{"formula": "substrate-free ZrO2 film 6 cation layers thick, cut parallel to the (111) plane of the monoclinic P21/c crystal", "case": "bare, doped with 2 N for O and 1 O vacancy per 49 Å² cell, dopants in the second cation layer", "xc": "one-shot HSE06 on r2SCAN+rVV10 orbitals and geometries", "remark": "not checked against measurements; includes a lasting rearrangement of the host; includes a move of the O vacancy to the surface", "N solution energy E_sol (NH3 as source, H2O as by-product) [eV per N]": 2.580}
{"formula": "a free-standing (001) film of 6 cation layers cut from monoclinic (P21/c) Hf0.5Zr0.5O2", "case": "Hf and Zr in alternate planes, 2×1 cell, bare, doped with 2 N for O and 1 O vacancy per 53 Å² cell, dopants in the middle layers", "xc": "PBEsol on r2SCAN+rVV10 geometries", "remark": "not checked against measurements; the doped film is only metastable", "N solution energy E_sol (NH3 as source, H2O as by-product) [eV per N]": 2.913}